Simulation summary

At the r2SCAN level, a Ga atom (bonded to 4 O; 3.85 Å from the defect) at an O vacancy with one H 2.0 Å away (charge -1; as H on metal; the missing O was bonded to 3 Ga; the metals nearest to the vacant site are Ga at 1.2 Å, Ga at 1.5 Å, Ga at 2.9 Å, Ga at 3.3 Å and Ga at 3.5 Å) in gallium zinc oxide (amorphous, 5 Ga per 1 Zn) (remark: such values missed their lab check; a learned potential made the glass; metals trap two of the electrons; includes a lasting rearrangement of the glass) shows a ⁷¹Ga quadrupole coupling constant (C_Q) of -12.7 MHz and a quadrupole asymmetry parameter η of 0.29.

According to r²SCAN on HSE06 geometries, the Al(Si)–Te(Si) complex in diamond cubic Si (Fd-3m, No. 227) (charge 0, spin 1/2, about C3v symmetry, nucleus: Si with 4 Si at 2.35 to 2.36 Å, 3.64 Å from the atom with the most spin, mean of 6 alike) (remark: the cell is far too small for this state) has an atomic spin population (Voronoi partitioning) of 0.011 electrons.

At the r²SCAN with HSE06 band edges level, Mg on Zn's site in zinc-blende ZnS (F-43m) (in the growth that favours it most, with chemical potentials relative to the elements of -1.39 eV for Mg and 0 eV for Zn) (remark: not checked against measurements) shows a defect formation energy of the 0 charge state for E_F at the valence band edge of 0.17 eV and a formation energy for E_F in the middle of the band gap of 0.17 eV.

At the PBEsol level, InAs (F-43m) (in uniaxial strain normal to (110), lateral lattice held) shows a true tensile stress σ at ε = 1.2% of 1.11 GPa, a true tensile stress σ at ε = 3% of 2.71 GPa, a true tensile stress σ at ε = 6% of 5.02 GPa, a true tensile stress σ at ε = 9% of 6.92 GPa, a true tensile stress σ at ε = 12% of 8.41 GPa and a true tensile stress σ at ε = 15% of 9.55 GPa.